Simulation summary

Compound	Symmetry	Theory	Result
Ba4AuGa	P4/mmm, tetragonal	r2SCAN+rVV10	mean Bader charge (Ba) 0.81 e; mean Bader charge (Au) -1.66 e; mean Bader charge (Ga) -1.56 e
Sr2IrAl	R3m	r2SCAN+rVV10	mean Bader charge (Sr) 0.94 e; mean Bader charge (Ir) -3.26 e; mean Bader charge (Al) 1.37 e
Zr4SnN2S	P-6m2	r2SCAN	mean Bader charge (Zr) 1.62 e; mean Bader charge (Sn) -1.05 e; mean Bader charge (N) -2.00 e; mean Bader charge (S) -1.46 e
Ba3ZrNb5O12	P4/nmm	r2SCAN	mean Bader charge (Ba) 1.59 e; mean Bader charge (Zr) 2.57 e; mean Bader charge (Nb) 1.76 e; mean Bader charge (O) -1.34 e
ZnNiAlO4	C2/c, monoclinic	r2SCAN+U	mean Bader charge (Zn) 1.35 e; mean Bader charge (Ni) 1.45 e; mean Bader charge (Al) 2.58 e; mean Bader charge (O) -1.35 e
La2YHfP4	P2/m, monoclinic	r2SCAN	mean Bader charge (La) 1.62 e; mean Bader charge (Y) 1.82 e; mean Bader charge (Hf) 1.93 e; mean Bader charge (P) -1.75 e
Ag3MnF6	P21/c, monoclinic	r2SCAN+U	mean Bader charge (Ag) 0.80 e; mean Bader charge (Mn) 2.02 e; mean Bader charge (F) -0.74 e
La4MgMo2O12	P-1, triclinic	r2SCAN+U	mean Bader charge (La) 2.17 e; mean Bader charge (Mg) 1.76 e; mean Bader charge (Mo) 2.59 e; mean Bader charge (O) -1.30 e